formula & space group & theory & result \\
\hline
Tm₂Cu(SO₄)₂(TeO₃)₂ & P-1 & r2SCAN+U & electric field gradient (EFG) V_zz at copper nuclei -18.6 ×10²¹ V/m²; asymmetry parameter η of the Cu EFG tensor 0.50; magnitude of C_Q(Cu) 99.1 MHz; frequency of the uppermost Cu NQR line 51.5 MHz; electric field gradient (EFG) V_zz at tellurium nuclei -49.6 ×10²¹ V/m²; asymmetry parameter η of the Te EFG tensor 0.19 \\
Ga₆(BO₃)₅F₃ & P6₃/m & r2SCAN & electric field gradient (EFG) V_zz at gallium nuclei 2.23 ×10²¹ V/m²; asymmetry parameter η of the Ga EFG tensor 0.25; magnitude of C_Q(Ga) 9.23 MHz; frequency of the uppermost Ga NQR line 4.66 MHz; electric field gradient (EFG) V_zz at fluorine nuclei -8.16 ×10²¹ V/m²; asymmetry parameter η of the F EFG tensor 0.58 \\
Rb₂Pu₂TiS₆ & C2/m & r2SCAN+rVV10 & electric field gradient (EFG) V_zz at rubidium nuclei -6.01 ×10²¹ V/m²; asymmetry parameter η of the Rb EFG tensor 0.20; magnitude of C_Q(Rb) 19.4 MHz; frequency of the uppermost Rb NQR line 9.76 MHz; electric field gradient (EFG) V_zz at titanium nuclei 0.96 ×10²¹ V/m²; asymmetry parameter η of the Ti EFG tensor 0.69 \\
ZnPtF₅ & C2/c & r2SCAN & electric field gradient (EFG) V_zz at zinc nuclei 3.50 ×10²¹ V/m²; asymmetry parameter η of the Zn EFG tensor 0.36; magnitude of C_Q(Zn) 10.3 MHz; frequency of the uppermost Zn NQR line 3.02 MHz \\
ordered Zr₂.₅Ti₀.₅Zn₂ & P4/mmm & r2SCAN & electric field gradient (EFG) V_zz at titanium nuclei 3.15 ×10²¹ V/m²; asymmetry parameter η of the Ti EFG tensor 0.00; magnitude of C_Q(Ti) 18.8 MHz; frequency of the uppermost Ti NQR line 4.04 MHz \\
LaZrRh & P4/nmm & r2SCAN & electric field gradient (EFG) V_zz at lanthanum nuclei 4.46 ×10²¹ V/m²; asymmetry parameter η of the La EFG tensor 0.00; magnitude of C_Q(La) 22.2 MHz; frequency of the uppermost La NQR line 4.76 MHz; electric field gradient (EFG) V_zz at zirconium nuclei 6.11 ×10²¹ V/m²; asymmetry parameter η of the Zr EFG tensor 0.00 \\
Ba2Mg4Ge3Bi & P-4m2 & r2SCAN & electric field gradient (EFG) V_zz at barium nuclei 3.77 ×10²¹ V/m²; asymmetry parameter η of the Ba EFG tensor 0.42; magnitude of C_Q(Ba) 21.5 MHz; frequency of the uppermost Ba NQR line 11.1 MHz; electric field gradient (EFG) V_zz at bismuth nuclei -57.9 ×10²¹ V/m²; asymmetry parameter η of the Bi EFG tensor 0.00 \\
Sr3Y2O6 & I4/mmm & r2SCAN & electric field gradient (EFG) V_zz at yttrium nuclei 16.1 ×10²¹ V/m²; asymmetry parameter η of the Y EFG tensor 0.00 \\
Sc₂Ni₄Pd₂B & P4/mmm & r2SCAN & electric field gradient (EFG) V_zz at scandium nuclei 0.42 ×10²¹ V/m²; asymmetry parameter η of the Sc EFG tensor 0.00; magnitude of C_Q(Sc) 2.25 MHz; frequency of the uppermost Sc NQR line 0.482 MHz; electric field gradient (EFG) V_zz at palladium nuclei -9.35 ×10²¹ V/m²; asymmetry parameter η of the Pd EFG tensor 0.22 \\
SrGa4Te7 & Pmn21 & r2SCAN+rVV10 & electric field gradient (EFG) V_zz at strontium nuclei -3.55 ×10²¹ V/m²; asymmetry parameter η of the Sr EFG tensor 0.57; magnitude of C_Q(Sr) 26.2 MHz; frequency of the uppermost Sr NQR line 4.24 MHz \\
MgZn₂MoN₄ & I-42m & r2SCAN & electric field gradient (EFG) V_zz at nitrogen nuclei -1.70 ×10²¹ V/m²; asymmetry parameter η of the N EFG tensor 0.79; magnitude of C_Q(N) 0.838 MHz; frequency of the uppermost N NQR line 0.794 MHz \\
Y2Zn3Si & Pmm2 & r2SCAN & electric field gradient (EFG) V_zz at silicon nuclei -1.48 ×10²¹ V/m²; asymmetry parameter η of the Si EFG tensor 0.16 \\
Rb₂NiIO₆ & C2/m & r2SCAN & electric field gradient (EFG) V_zz at rubidium nuclei 3.50 ×10²¹ V/m²; asymmetry parameter η of the Rb EFG tensor 0.25; magnitude of C_Q(Rb) 11.3 MHz; frequency of the uppermost Rb NQR line 5.70 MHz; electric field gradient (EFG) V_zz at nickel nuclei -6.69 ×10²¹ V/m²; asymmetry parameter η of the Ni EFG tensor 0.29 \\
YbNiAl₂ & Cmcm & r2SCAN & electric field gradient (EFG) V_zz at nickel nuclei -1.73 ×10²¹ V/m²; asymmetry parameter η of the Ni EFG tensor 0.39; magnitude of C_Q(Ni) 6.77 MHz; frequency of the uppermost Ni NQR line 3.47 MHz; electric field gradient (EFG) V_zz at aluminum nuclei 2.24 ×10²¹ V/m²; asymmetry parameter η of the Al EFG tensor 0.19 \\
LuNi₄P₂ & P4₂/mnm & r2SCAN & electric field gradient (EFG) V_zz at lutetium nuclei -7.77 ×10²¹ V/m²; asymmetry parameter η of the Lu EFG tensor 0.52; magnitude of C_Q(Lu) 656 MHz; frequency of the uppermost Lu NQR line 137 MHz; electric field gradient (EFG) V_zz at nickel nuclei -1.55 ×10²¹ V/m²; asymmetry parameter η of the Ni EFG tensor 0.22 \\
PdAu₂Zn₇ & P3m1 & r2SCAN & electric field gradient (EFG) V_zz at palladium nuclei 3.82 ×10²¹ V/m²; asymmetry parameter η of the Pd EFG tensor 0.00; magnitude of C_Q(Pd) 61.0 MHz; frequency of the uppermost Pd NQR line 18.3 MHz \\